First-principles data

1. the gas-phase dissociative ionization e⁻ + CoCp(CO)(py) → CoCp(CO)⁺ + pyridine + 2 e⁻, py: pyridine: r²SCAN-D4//ωB97X-D3(BJ) (remark: not checked against measurements; a ground state's spin is unsure) reaction threshold energy from thermochemistry at 0 K 8.24 eV
2. a-HfO2 on a-InGaZnO4, O atom (bonded to 2 Zn at 1.90 Å and 1 In at 2.01 Å; 2.5 Å from the defect's centre; 0.3 Å into the amorphous InGaZnO4 from the interface) at an O vacancy (charge 0; 2.4 Å into the amorphous InGaZnO4 from the interface) in a stack: r²SCAN ΔSCF on HSE06 geometries (remark: atoms' shifts narrowly missed their lab check; one small model of the interface; includes a wider rearrangement of the stack; atoms move off their sites) O 1s core-electron binding energy shift (ΔCEBE), zeroed at the interior average of the amorphous InGaZnO4 film without the defect -0.64 eV
3. HfSiO4 (hafnium silicate) in I4_1/amd, #141, Ti_Hf–F_O, charge -1, spin 1, about Cs symmetry, nucleus: O with 1 Si at 1.61 Å, 1 Hf at 2.13 Å and 1 Ti at 2.26 Å, 2.26 Å from the atom with the most spin: HSE06 PAW-sphere p spin population of the atom -0.003 electrons
4. the gas-phase reaction Ti(SiMe3)(OMe)3 → Ti(OMe)3 + SiMe3: PBE0-D3(BJ) (remark: not checked against measurements) entropy of reaction, ΔS_rxn (T = 298 K, P = 1 bar) 188 J/(mol K)
5. SnSSe on SnSe2 with the Se plane at the interface (Se-Sn-S upward), sliding from AbC AcB to AbC BaC stacking, stacking listed bottom to top, anions in uppercase, layers strained to a common in-plane lattice constant: LDA (remark: not checked against measurements) lattice constant 3.732 Å, change in the electrostatic potential rise from the vacuum below to the vacuum above -54.7 mV, out-of-plane 2D switchable polarisation (magnitude of ΔPz/2) 0.242 pC/m, sliding energy barrier from AbC AcB stacking 33.77 meV per unit cell, sliding barrier per area out of AbC AcB stacking 2.799 meV/Å^2, sliding energy barrier from AbC BaC stacking 23.78 meV per unit cell
6. fluorinated (-111)-oriented surface of monoclinic-phase HfO2 with fluorine at 18.3 atoms per square nanometre, recoil ejection of HfF5 from the surface, outward kick normal to the surface on all of HfF5 including shared ligands, 3 Hf-O and 7 F-Hf bonds to the surface, Hf 1.78 Å below the highest atom, A = 1.31 nm², T = 0 K: HSE06 on r²SCAN geometries (remark: not checked against measurements) unrelaxed binding energy of HfF5 (cost of removal as a neutral unit, all atoms fixed) 18.88 eV
7. near-interface N dangling bond with mixed back bonds (two Ga, one Al) for Si3N4 on polar-oriented Al0.25Ga0.75N, 0.8 Å into the Al0.25Ga0.75N from interface 2, the N face, (000-1), of Al0.25Ga0.75N against Si3N4, total charge 0, reaction: N• + H2 → N-H + H: HSE06 (remark: one path at one site in one model; not checked against measurements) reaction energy from isolated reactants to isolated products -0.34 eV
8. Mo(110)–monoclinic HfO2(010)–Mo(110) junction with O added at an areal density of 5.6 nm⁻², Mg on Hf's site (3.2 Å into the monoclinic HfO2(010) from the electrode's outer plane; nearest its centre are Mg at 0.0 Å, O at 2.0 Å and O at 2.0 Å) in a stack: PBEsol on r²SCAN geometries (remark: atoms' shifts narrowly missed their lab check; one small model of the interface) initial-state ΔBE(O 1s) due to the defect (single atom, lower ΔBE of 2 site types 2.0 Å from defect center) -0.42 eV, defect-induced initial-state O 1s binding-energy shift for one atom 2.0 Å from the defect center (higher-valued of 2 site types at that distance) -0.32 eV, initial-state ΔBE(O 1s) due to the defect (single atom, lower ΔBE of 2 site types 2.1 Å from defect center) -0.60 eV, defect-induced initial-state O 1s binding-energy shift for one atom 2.1 Å from the defect center (higher-valued of 2 site types at that distance) -0.47 eV, defect-induced O 1s core-level binding-energy shift without final-state effects, for an individual atom 2.2 Å from the defect centre -0.22 eV, defect-induced O 1s core-level binding-energy shift without final-state effects, for an individual atom 2.3 Å from the defect centre -0.69 eV
9. Si (silicon), Fe_i–In_Si, lowest-energy structure taken separately for each charge: DD-r²SCAN lowest principal value of the defect elastic dipole, q = +1, Fermi energy at the valence-band maximum (expansion positive) 7.1 eV, elastic dipole tensor, middle principal component, q = +1, EF at VBM, positive if the defect expands the lattice 11.9 eV, maximum eigenvalue of the elastic dipole tensor Pij for q = +1 and EF = E_VBM (positive = expansive) 12.4 eV
10. W(110) (clean surface), C atom (bonded to H and 2 C, and to 2 W of the surface) of intact adsorbed Mo(C6H6)2, 0.88 nm⁻² coverage: r²SCAN ΔSCF on r²SCAN+rVV10 geometries (remark: its lab check passed, but had no case like this; partly dissociated, with a bond stretched by over 18%) C 1s core-level binding energy relative to EF (calibrated against one experimental peak) 284.44 eV
11. conversion of [Ge(OH)5]⁻ by C2H6O2 into [Ge(C2H4O2)(OH)3]⁻ plus 2 H2O in aqueous solution, ligand, in any protonation state: ethylene glycol: PBE0-D3(BJ)/SMD//B3LYP-D4 with no outer waters (remark: not checked against measurements, and ωB97M-V/SMD's mean absolute error on binding constants is 9.3 log units) log10(Keq) at T = 25 °C 3.2
12. amorphous In-Ga oxide (In:Ga = 1:5), O atom (bonded to 1 In and 2 Ga; to 1 In and 3 Ga without the defect; 2.69 Å from the defect) at an O vacancy holding one H (charge +1; as H on metal; the missing O was bonded to 3 Ga; nearest metals Ga at 2.0 Å, Ga at 2.1 Å, Ga at 2.2 Å, In at 3.5 Å and In at 3.7 Å): LAK on r²SCAN geometries (remark: such values missed their lab check; a learned potential made the glass) C_Q(¹⁷O) 5.37 MHz
13. amorphous In-Ga-Zn oxide (In:Ga:Zn = 2:1:3), Zn atom (bonded to 3 O and 1 H; to 4 O without the defect; 1.80 Å from the defect) at an O vacancy holding one H (charge -1; as H on metal; the missing O was bonded to 2 In and 1 Ga; nearest metals In at 1.9 Å, Ga at 1.9 Å, In at 2.4 Å, Zn at 2.6 Å and Zn at 3.3 Å): LAK on r²SCAN geometries (remark: such values missed their lab check; a learned potential made the glass; it may ionize in a larger cell; metals trap two of the electrons, and in HSE06 such forms are almost never as stable as charge +1) electric quadrupole interaction constant C_Q(⁶⁷Zn) 25.7 MHz
14. shorted Hf0.5Zr0.5O2-based FeCAP (Pca21 phase, (111) orientation) with Rh(111) electrodes, 6 cation planes thick, ordered alloy, fcc Rh strained to fit the film, abrupt single-domain model, polarization counted from cubic fluorite, with 1/2 N added for each outermost cation at its top interface, polarized toward the top interface, at the interface that the polarization points toward: r²SCAN+rVV10 (remark: not checked against measurements) height of the first electrode layer above the film's outermost cations 2.88 Å, Δz_buckling (first electrode layer) 0.24 Å, electrode Bader charge (half nearest the interface) 2.55 e/nm², mean Bader charge on the outermost nitrogen atoms of the film -1.00 e, mean Bader charge on the outermost oxygen atoms of the film -1.26 e, maximum height of the film's N atoms above its outermost cation plane 1.75 Å
15. amorphous ternary oxide containing gallium and zinc in a mole ratio of 1 to 5, Zn atom (bonded to 4 O at 1.95 to 1.99 Å) (the lower in coupling of 2 such), sample 7, generated by quenching, no defect introduced: r²SCAN (remark: such values missed their lab check; a learned potential made the glass) electric quadrupole interaction constant C_Q(⁶⁷Zn) 13.2 MHz, asymmetry parameter of the nuclear quadrupole interaction 0.68
16. aqueous oxidation of the Si-H bond of SiH-H on an edge of a ten-atom cage cut from silicon and capped with H, as on a (100) face (a cluster model of silicon) by ClO⁻, microsolvated by 3 additional H2O, c(etchant) = 1 mol/L, oxidation in multiple steps: PBE0-D3(BJ)/SMD//B3LYP-D4 (remark: this method missed its lab check; the change with temperature is unreliable; only the oxidant's O transfer was searched, and its Cl transfer may be much faster) log₁₀(k_TST/s⁻¹) per bond (80 °C, [etchant] = 1 M) 0.3